[B3LYP-D4/C-PCM with no outer waters] [MoO(C6H4O2)(OH)(H2O)](aq), distorted trigonal bipyramidal, doublet, ligand bound by 2 phenolic O; ligand, in any protonation state: catecholate: shortest bond length from Mo to the ligand's phenolic O = 1.966 Å, longest bond length from Mo to the ligand's phenolic O = 1.978 Å, Mo–oxo bond length = 1.689 Å, bond distance between molybdenum and the hydroxyl oxygen = 1.932 Å, molybdenum–water bond length = 2.130 Å